Calculated properties

Compound; Symmetry; Functional; Remark; Result; experiment
ordered Sr2AlGeAs0.5P0.5; Pm; MACE-MPA-0 (machine-learned potential); -; "arithmetic mean of the Voigt and Reuss shear moduli 16.91 GPa; E_VRH 43.52 GPa; maximum zone-centre phonon frequency ω_max of the modelled cell 429.2 cm^-1; formation energy referenced to the P21/m phases of Sr2AlGeP and Sr2AlGeAs 1.250 meV/atom; Poisson's ratio (Hill) 0.287; polycrystalline longitudinal elastic wave velocity v_l 3.913 km/s"; -
Ta2O5; C2/m; DFT (r2SCAN); doubtful: it relaxed to a cell whose proportions differ from the given one's by over 8%; "arithmetic mean of the Voigt and Reuss shear moduli 26.07 GPa; E_VRH 69.42 GPa; Poisson's ratio (Hill) 0.331; polycrystalline longitudinal elastic wave velocity v_l 4.152 km/s; aggregate shear-wave velocity V_S 2.086 km/s; θ_D from elastic constants 268.3 K"; Ta2O5 (phase not stated): shear modulus 58 GPa (effective C44 of textured sputtered film, surface acoustic waves), Young's modulus 119 GPa (film, e-beam deposited on Co-Cr substrate), Poisson's ratio 0.23 (deposited film), longitudinal speed of sound 4.8 km/s (textured polycrystalline sputtered film), transverse speed of sound 2.6 km/s (textured sputtered film, surface acoustic waves)
LaPdSiGe; Amm2; PET-OMat-S (machine-learned potential); -; "arithmetic mean of the Voigt and Reuss shear moduli 42.66 GPa; E_VRH 111.0 GPa; maximum zone-centre phonon frequency ω_max of the modelled cell 324.1 cm^-1; formation energy referenced to the Cmcm phases of LaPdGe2 and LaPdSi2 8.904 meV/atom; Poisson's ratio (Hill) 0.301; polycrystalline longitudinal elastic wave velocity v_l 4.636 km/s"; -
ordered Sn0.8Ge0.2S0.8Se1.2; Cm; PET-MAD-S 1.6+D3(BJ) (machine-learned potential); -; "arithmetic mean of the Voigt and Reuss shear moduli 18.90 GPa; E_VRH 48.59 GPa; Poisson's ratio (Hill) 0.285"; -